a CuIrLa(011) slab [Imma, No. 74] was studied in DFT-r2SCAN, where its E_vac − E_F equals 2.91 eV. Within r2SCAN+rVV10, a SnFe5(021) slab [Cmmm, No. 65] is found to have a surface energy per unit area of 1.89 J/m^2. The (001) surface of Ca4Ti3O10 [Pbca] was studied in DFT-r2SCAN, where its ionization energy equals 4.57 eV. Within G0W0@r2SCAN, MgMn2Rh2O8 [Imm2] (start: r²SCAN) is found to have a QP gap E_g from r2SCAN-based G0W0 of 2.03 eV, a minimum spin-conserving direct band gap (r2SCAN+G0W0) of 2.13 eV, a splitting between majority- and minority-spin conduction band minima in r²SCAN-based G0W0 of 0.00 eV and a spin splitting ΔE_VBM (G₀W₀/r²SCAN) of 0.00 eV. Within r2SCAN+U, Mg14CuSrO16 [Pmmm, No. 47] is found to have a formation energy per atom of -2.81 eV per atom. Within Meep, on r2SCAN, distrontium iridium tetroxide [I4/mmm, No. 139] is found to have an extinction ratio of the wire-grid polariser at a wavelength of 248 nm of 8.8 dB and a transmission of the wire grid at 248 nm of 72 %. Within DFT-r2SCAN, TlHg4Y5 [P4/mmm, No. 123] is found to have a shear elastic modulus of 29 GPa and a Young's modulus E of 76 GPa. Within G0W0@r2SCAN, orthorhombic distrontium germanide [Pnma, No. 62] is found to have a N_v*K* (holes, G_0W_0) of 4.0, a minimum directional hole effective mass (G₀W₀) of 0.23 m0, a maximum directional hole effective mass (G₀W₀) of 3.12 m0, an assured hole complexity factor (G0W0) of 4.0 and an assured DOS mass m_d* for holes from G₀W₀ of 1.38 m0. Ga4SnSb2Te [I-42m] was studied in r2SCAN with the gap of HSE06, with independent particles, where its film extinction coefficient at 365 nm equals 2.24 and its optical constant n of the film at a wavelength of 365 nm equals 3.56. Within Meep, on r2SCAN+rVV10, Ni2SmSb2 [P4/nmm, No. 129] is found to have a contrast for dense lines and spaces on the mask of 93.4 % and a best focus (BF) difference between two pitches on the photomask of 8.6 nm. Within Boltzmann equation in the hybrid HSE06, HgCu2GeTe3S [Cm, No. 8] (remark: k-mesh untested) is found to have a max-to-min anisotropy ratio of the phonon thermal conductivity at 300 K from HSE06 BTE calculations of 1.16, a κ_L along the lowest-κ direction at 300 K (HSE06, BTE) of 1.32 W/m·K and a direction-averaged lattice thermal conductivity κ_lat at 300 K from the HSE06 phonon BTE of 1.42 W/m·K. Ag3Mg5 [I4/mcm, No. 140] was studied in DFT-r2SCAN, where its theoretical density equals 4.80 g/cc, its E_compound − E_competing phases equals 18 meV/atom, its energy of cohesion equals 2.30 eV per atom and its DOS at the Fermi level equals 0.17 per eV per atom. Within DFT-HSE06, Zn2CdTe3 [Cc, No. 9] is found to have a calculated E_gap of 1.94 eV. Within r2SCAN+D4, Ge5As2Te8 [P-3m1] is found to have a calculated E_gap of 0.05 eV. SnBaK2Te4 [I-42m, No. 121] was studied in an optimally tuned hybrid (PBE-based), where its tuned percentage of short-range HF exchange equals 35.3 % and its ⟨r²⟩ − ⟨r⟩² of the Wannier function used for tuning equals 3.00 Å². Within DFT-r2SCAN, an Al2Co3Hf(10-10) slab [P-3m1, No. 164] is found to have a surface energy per unit area of 2.57 J/m^2.